First-principles data

[GGA-PBE] orthorhombic Na2BiSbS3Se [Pmm2], m/n superlattice, m = 2, n = 2: mean bond length at the Sb site for 6-fold coordination = 2.827 Å